DFT results

PET-OMat-S (machine-learned potential) gives Sn substituting for Si (next to 3 Ge, 2 Si and 5 W) in W2GeSi3 (space group Fdd2) (1 in 12) a substitution energy of 1.94 eV. rev-vdW-DF2 predicts that WSeTe (space group P63mc) has a lattice constant a of 3.418 Å, a lattice constant c of 13.57 Å, a density of 9.448 g/cm³, a mean distance to the nearest neighbour of 2.616 Å and a mean spacing of the layers of 6.783 Å. DFT-PBEsol predicts that a (0001)-oriented Ir<sub>3</sub>Pt surface (space group P6<sub>3</sub>/mmc) (4.5 Å thick film) has a work function of 5.56 eV. DFT (LDA) predicts that a (001)-oriented S surface (space group Cmmm) (7.7 Å thick film) has a work function of 4.88 eV. When S (Fddd) is measured, the work function is 5.4 eV. DFT-r2SCAN predicts that a (110)-oriented ZrTi<sub>2</sub>N<sub>2</sub>O surface (space group I4mm) (6.6 Å thick film) has a density of states within about 0.2 eV of the Fermi level of 0.435 states/eV per atom. DFT-PBEsol gives BaLiAgGeSe<sub>4</sub> (space group I-4) an energy of formation of -0.93 eV/atom. DFT-r2SCAN gives a (001)-cut slab of ordered PtGe<sub>0.5</sub>Si<sub>0.5</sub> (≈11-Å-thick layer, indices in the ordered crystal's lattice basis) a work function of 4.64 eV. DFT-r2SCAN predicts that a (001)-oriented MnP surface (space group Pnma) (8.7 Å thick film) (remark: doubtful) has a density of states within about 0.2 eV of the Fermi level of 1.152 states/eV per atom. DFT-PBEsol gives a (001)-oriented Na<sub>3</sub>HF<sub>2</sub> surface (space group C2/m) (12.7 Å thick film) an electron affinity of 0.70 eV. DFT-PBEsol gives Pd replacing Ni in FePtNi<sub>2</sub> (space group Cmmm) (x_Pd = 12.5%) a lattice constant a of 5.151 Å, a lattice constant b of 7.256 Å, a lattice constant c of 2.633 Å, a mean distance from the doped site to its 12 nearest neighbours of 2.629 Å and a change in volume per atom of 2.436 %. DFT-PBEsol predicts that the (001) surface of orthorhombic PtSi (space group Pnma) (6.0 Å film) has a density of states within about 0.2 eV of the Fermi level of 0.531 states/eV per atom. DFT-PBE predicts that a (001) film of Sr2MnO4 (about 12 Å thick, with Ca for the outermost Sr) has a largest spin moment on one atom of 2.617 μB. PBE0 predicts that a neutral S vacancy defect in LiSbS<sub>2</sub> (space group C2/c) (32-atom supercell) has a calculated widest gap near the Fermi level of 1.309 eV and a calculated gap between filled and empty levels of 1.309 eV. DFT-PBEsol gives a (010)-oriented ordered Ge<sub>0.5</sub>Si<sub>0.5</sub>O<sub>2</sub> surface (space group Pmn2<sub>1</sub>) (8.7 Å thick film) a mean distance to the nearest neighbour of 1.790 Å, a distance between the film's outermost nuclei of 8.374 Å and a shortest distance between two atoms of 1.770 Å. DFT-PBE predicts that a (010)-oriented ordered NbAs<sub>0.5</sub>P<sub>0.5</sub> surface (space group Imm2) (3.4 Å thick film) has a mean distance to the nearest neighbour of 2.450 Å, a distance between the film's outermost nuclei of 4.823 Å and a shortest distance between two atoms of 2.412 Å. GLLB-SC gives MoSeTe (space group Pmma) a hole mass (harmonic mean over directions) of 1.622 m_e.